We ran DFT (PBE) on Co3Hf3GeSi2 [P-62m] and found that its DOS within ~0.2 eV of E_F is 0.632 states/eV per atom, its spin polarization near the Fermi level is 4.47 % and its largest single-site spin moment (m_max) is 0.254 μB.
When BiIn [Fm-3m] is calculated with DFT (r2SCAN), the DOS within ~0.2 eV of E_F is 0.616 states/eV per atom and the average electron speed at the Fermi level is 11.05 10⁵ m/s.
When TaSi3C4 [P3m1] is calculated with DFT (PBE), the DOS within ~0.2 eV of E_F is 0.349 states/eV per atom.
When Al4Sr [I4/mmm] is calculated with DFT (LDA), the DOS within ~0.2 eV of E_F is 0.254 states/eV per atom.
When Al2Zr5C3 [R-3m] (same cell size and shape as Ti5Al2C3) is calculated with DFT (PBE), the DOS within ~0.2 eV of E_F is 0.515 states/eV per atom.
We ran DFT (PBE) on CaCu5-type Pt5Nd (uniaxial strain ∥ [0001]: +2%) and found that its DOS within ~0.2 eV of E_F is 1.765 states/eV per atom, its spin polarization near the Fermi level is 58.84 %, its largest single-site spin moment (m_max) is 3.033 μB and its uniaxial tensile stress (negative in compression) is 5.173 GPa.
When ordered Ti0.5Hf0.5Ge [Cmmm] (5 GPa) is calculated with DFT (PBE), the DOS within ~0.2 eV of E_F is 0.478 states/eV per atom.
We ran DFT (LDA) on TiSTe [P63mc] (on the lattice of MoSTe) and found that its DOS within ~0.2 eV of E_F is 1.076 states/eV per atom.
We ran AM05 on ordered Ge0.75Sn0.25 [P2_1/m] and found that its DOS within ~0.2 eV of E_F is 0.101 states/eV per atom.
When Fe2Mn [Fmmm] is calculated with DFT (PBEsol), the DOS within ~0.2 eV of E_F is 1.193 states/eV per atom, the average electron speed at the Fermi level is 3.037 10⁵ m/s, the spin polarization near the Fermi level is 42.69 % and the largest single-site spin moment (m_max) is 2.037 μB.
When NbTaTiC3 [I4mm] ((001)-plane biaxial strain: -0.8%) is calculated with DFT (r2SCAN), the DOS within ~0.2 eV of E_F is 0.320 states/eV per atom, the strain energy is 3.370 meV per atom and the mean in-plane stress σ_∥ (positive = tensile) is -6.186 GPa.
When V2O5 [I4/mmm] (1.5 GPa) is calculated with rVV10, the DOS within ~0.2 eV of E_F is 0.309 states/eV per atom.